Simulation summary

post-perovskite Fe2O3 (space group Cmcm), wavelength: 193 by HSE06 with independent particles, at long wavelengths -> long-wave refractive index by independent particles on HSE06's bands 2.42, long-wave birefringence by independent particles on HSE06's bands 0.217 [observed: Fe2O3 (haematite, R-3c): size of the birefringence 0.28 (at 589 nm); Fe2O3 (hematite, R-3c): refractive index 3.22 (at 589 nm)]
PbMnSBr2 (space group Cmcm), wavelength: 193 by HSE06 with independent particles, at long wavelengths -> long-wave refractive index by independent particles on HSE06's bands 2.33, long-wave birefringence by independent particles on HSE06's bands 0.049
anatase-type tantalum oxide nitride, wavelength: 193 by HSE06 with independent particles, at long wavelengths -> long-wave refractive index by independent particles on HSE06's bands 2.40, long-wave birefringence by independent particles on HSE06's bands 0.030
Ga3B17N18 (space group Amm2, #38), wavelength: 589 by HSE06 with independent particles, at long wavelengths -> long-wave refractive index by independent particles on HSE06's bands 1.64, long-wave birefringence by independent particles on HSE06's bands 0.255
MoO3 (space group I23), wavelength: 193 by HSE06 with independent particles, at long wavelengths -> long-wave refractive index by independent particles on HSE06's bands 2.29, long-wave birefringence by independent particles on HSE06's bands 0.000 [observed: MoO3 (Pnma): refractive index 2.3]
CaLaFeO4 (space group Cmc21, #36), wavelength: 193 by HSE06 with independent particles, at long wavelengths -> long-wave refractive index by independent particles on HSE06's bands 2.04, long-wave birefringence by independent particles on HSE06's bands 0.023
ferric fluoride (space group P6322, #182), wavelength: 193 by HSE06 with independent particles, at long wavelengths -> long-wave refractive index by independent particles on HSE06's bands 1.59, long-wave birefringence by independent particles on HSE06's bands 0.028 [observed: FeF3 (rhombohedral, R-3c): refractive index 1.54 (single crystal, at 525 nm)]
cubic double perovskite strontium aluminum tantalate, wavelength: 589 by HSE06 with independent particles, at long wavelengths -> long-wave refractive index by independent particles on HSE06's bands 1.95, long-wave birefringence by independent particles on HSE06's bands 0.000
tetragonal zirconium oxide sulfide (space group P4/nmm, #129), wavelength: 193 by HSE06 with independent particles, at long wavelengths -> long-wave refractive index by independent particles on HSE06's bands 2.83, long-wave birefringence by independent particles on HSE06's bands 0.060
1T-stannic sulfide, wavelength: 662 by HSE06 with independent particles, at long wavelengths -> long-wave refractive index by independent particles on HSE06's bands 2.63, long-wave birefringence by independent particles on HSE06's bands 0.087 [observed: refractive index 2.16 (at 589 nm, least principal value), size of the birefringence 0.69 (CdI2 type, single crystal, at 690 nm)]
Pt2GaSbS2 (space group P21, #4), wavelength: 248 by HSE06 with independent particles, at long wavelengths -> long-wave refractive index by independent particles on HSE06's bands 3.86, long-wave birefringence by independent particles on HSE06's bands 0.157